reaction Ti(CH3)2Cp2(g) + 2 SiH4(g) → TiSi2(s) + 4 C2H2(g) + 4 CH4(g) by r²SCAN+rVV10//rev-vdW-DF2 (remark: this method missed its lab check, putting depositions too far uphill) => reaction energy (electronic) 4.86 eV, Gibbs free energy of reaction at 200 °C and 1 bar partial pressure of each gas 1.30 eV, Gibbs free energy of reaction at 300 °C and 1 bar partial pressure of each gas 0.54 eV, Gibbs free energy of reaction at 400 °C and 1 bar partial pressure of each gas -0.21 eV
reaction Mo((CH3)3CN)2(N(CH3)2)2(g) + 2 SiCl4(g) + 2 H2(g) → MoSi2(s) + 2 CH3C(CH2)CH3(g) + 2 CH3NCH2(g) + N2(g) + 8 HCl(g) by rev-vdW-DF2 (remark: this method missed its lab check, putting depositions too far uphill) => reaction energy (electronic) 8.47 eV, Gibbs free energy of reaction at 200 °C and 1 bar partial pressure of each gas 1.93 eV, Gibbs free energy of reaction at 300 °C and 1 bar partial pressure of each gas 0.73 eV, Gibbs free energy of reaction at 400 °C and 1 bar partial pressure of each gas -0.48 eV
reaction 1/2 [Cu(iPr-amd)]2(g) + 1/2 [Al(N(CH3)2)3]2(g) → Cu(s) + Al(N(CH3)2)2(iPr-amd)(g) + CH3NCH2(g) + 1/2 H2(g), iPr-amd: N,N'-diisopropylacetamidinate by rev-vdW-DF2 (remark: this method missed its lab check, putting depositions too far uphill) => reaction energy (electronic) 0.48 eV, Gibbs free energy of reaction at 200 °C and 1 bar partial pressure of each gas -1.05 eV, Gibbs free energy of reaction at 300 °C and 1 bar partial pressure of each gas -1.33 eV, Gibbs free energy of reaction at 400 °C and 1 bar partial pressure of each gas -1.60 eV
reaction Ru(CH2CHCHCH2)(PhEt)(g) + 4 CH3OH(g) → Ru(s) + 6 C2H4(g) + 4 HCHO(g), PhEt: ethylbenzene by RPBE//rev-vdW-DF2 (remark: this method missed its lab check, putting depositions too far uphill) => reaction energy (electronic) 4.26 eV, Gibbs free energy of reaction at 200 °C and 1 bar partial pressure of each gas -0.35 eV, Gibbs free energy of reaction at 300 °C and 1 bar partial pressure of each gas -1.16 eV, Gibbs free energy of reaction at 400 °C and 1 bar partial pressure of each gas -1.97 eV